We ran HSE06-D3(BJ)//r2SCAN+rVV10 on the etch step (*Si)2(*SiCl)Si• + CCl4(g) → (*Si)2(*SiCl)SiCl + CCl3(g) (the dangling bond taking Cl from CCl4) on Si(100)-(2×1), with one Cl on each dimer atom (1.18 nm² cell) (remark: this method missed its lab check on barriers; no saddle was found; semilocal DFT tends to lower or remove radicals' barriers) and found that its overall energy barrier (largest increase from any state to a subsequent one, including desorption) is 0.27 eV.
We ran ωB97M-V//r2SCAN+rVV10 with a CCSD(T) cluster correction on the etch step (*NH)2(*O)SiF + HF(g) + HF(g) → (*NH)(*O)SiF2···*NH2 + HF(g) (HF adding across the Si-N back bond, with a second HF as the proton's relay; NH in place of two of the site's O neighbours) on α-cristobalite SiO₂(101) with a single-silanol density of 4.9 × 10^14 cm⁻² (1.63 nm^2 surface supercell) (remark: r2SCAN+rVV10 missed its lab check on barriers; a better way to the gas may need less; a higher saddle may lie on the way; the saddle covers only a later part of the step) and found that its overall barrier including desorption (largest rise from any state to a later one) is 0.59 eV.
We ran rev-vdW-DF2 on outward hopping of atomic N at the Ir(111) facet (1.7 N nm⁻², initial state: lowest-energy site 2.15–4.3 Å deep, final state: lowest-energy site ≤ 2.15 Å deep) and found that its zero-point-exclusive overall barrier height is 2.35 eV, its ΔZPE‡ is -0.03 eV and its prefactor of the rate constant at 300 °C is 8.8e+12 s⁻¹.
We ran rev-vdW-DF2 on outward hopping of atomic N at the Cu(100) facet (1.7 N atoms/nm², from the most stable subsurface site within 2.15 Å of the surface to the most stable surface site) and found that its zero-point-exclusive overall barrier height is 0.10 eV, its ΔZPE‡ is -0.03 eV and its prefactor of the rate constant at 300 °C is 8.4e+12 s⁻¹.
When the etch step *MoBr + *Br → MoBr2(g) (the Mo is an adatom, and takes Br from the terrace) on Mo(110) with 3.6 Br per nm² on its terrace (1.12 nm² cell) is calculated with r2SCAN+rVV10 (remark: not checked against measurements; the open-shell product is less sure), the overall barrier including desorption (largest rise from any state to a later one) is 5.95 eV.
When the reaction O-H* + O-Hf(NEtMe)3* → (O)2Hf(NEtMe)2* + HNEtMe (later ligand exchange; following O-H* + Hf(NEtMe)4 → O-Hf(NEtMe)3* + HNEtMe; the grafted Hf is bonded to two O and one OH of the surface) on OH-terminated amorphous HfO₂ (6.7 OH/nm²) (periodic surface cell, 1.19 nm²) is calculated with ωB97M-V//r2SCAN+rVV10 (remark: r2SCAN+rVV10 missed its lab check on barriers; one patch of a glass that a learned potential made; other bonds change too), the overall energy barrier including desorption (largest rise from any state to a later one) is 1.16 eV.
When inward diffusion of N at the Ru(0001) surface (1.7 N atoms/nm², from its most stable site on the surface to that up to 2.15 Å deep) is calculated with BEEF-vdW on rescaled rev-vdW-DF2 geometries, the zero-point-exclusive overall barrier height is 2.70 eV.
When the etch step *ReO + *O → ReO2(g) (the Re is an adatom, and takes O from the terrace) on Re(0001) with 3.8 O per nm² on its terrace (1.05 nm² cell) is calculated with r2SCAN+rVV10 (remark: not checked against measurements; the open-shell product is less sure), the overall barrier including desorption (largest rise from any state to a later one) is 5.82 eV.
When the ligand transfer F* + TiCl4 → Cl* + TiFCl3, which hands Cl to a top Al atom (originally bonded to 3 O and 3 F) on fluorinated α-Al2O3(0001), with 15.3 F per nm² (1.37 nm² cell) is calculated with HSE06-D3(BJ)//r2SCAN+rVV10 (remark: r2SCAN+rVV10 missed its lab check on barriers; a surface atom is also pulled from its site; the product has a lower form), the overall barrier including desorption (largest rise from any state to a later one) is 3.33 eV.